First-principles data

Task: estimate the PBEsol result for RbLuF4 (space group R-3m) (remark: doubtful).
Answer: hole effective mass mh* harmonically averaged over directions 4.211 m₀

Task: estimate the PBEsol result for Zn4S3Se (space group Pm).
Answer: hole effective mass mh* harmonically averaged over directions 0.368 m₀

Task: estimate the PBEsol+U result for cubic BaTiO3 (space group Pm-3m) (+1% biaxial strain in the (001) plane) (remark: doubtful).
Answer: hole effective mass mh* harmonically averaged over directions 1.091 m₀

Q: What does LDA give for antifluorite K2Te (remark: doubtful)?
A: The hole effective mass mh* harmonically averaged over directions is 7.635 m₀.

Task: estimate the PBEsol+U result for ZrWO5 (space group I4mm) (remark: doubtful).
Answer: hole effective mass mh* harmonically averaged over directions 1.503 m₀

Task: estimate the PBE result for NaLiTaNbO6 (space group R3) (biaxially strained by +1.5% in the (0001) plane) (remark: doubtful).
Answer: hole effective mass mh* harmonically averaged over directions 2.772 m₀

Task: estimate the PBEsol result for CaF2 (space group Pnma) (-3% uniaxial strain along [010], other dimensions held).
Answer: hole effective mass mh* harmonically averaged over directions 2.124 m₀, strain energy 5.309 meV atom⁻¹ and uniaxial stress σ (positive in tension) -4.014 GPa

Q: What does PBE give for InGa3N4 (space group Amm2) (biaxially strained by -0.5% in the (010) plane)?
A: The hole effective mass mh* harmonically averaged over directions is 0.242 m₀, the strain energy is 0.691 meV atom⁻¹ and the mean in-plane normal stress in the tension-positive convention is -1.607 GPa.